First-principles data

amorphous Si3N4 with 4.3 NH2 and 4.3 NH per nm², MoCl5 adsorbed on a full inhibitor layer of benzotriazole (bound by benzotriazole + NH2* → C6H4N3* + NH3; 3.4 per nm²), less one molecule per cell,, 1.16 nm² cell, gas at 10 Pa | transition-state theory on r2SCAN+rVV10 (remark: not checked against measurements; one patch of a glass that a learned potential made; the slab has a lower form; with estimated vibrations) | log₁₀ of the equilibrium fractional surface coverage of the undissociated molecule at 400 °C, reactions excluded -6.0
W(110) (clean surface), (1-ethyl-1,4-cyclohexadiene)(ethylbenzene)ruthenium adsorbed, 1.13 nm² cell, gas at 10 Pa | transition-state theory on rev-vdW-DF2//r2SCAN+rVV10 (remark: this method missed its lab check on desorption; crowded by its periodic images; the adsorbed molecule has a nearly broken bond) | log₁₀ of the equilibrium fractional surface coverage of the undissociated molecule at 250 °C, reactions excluded 0.0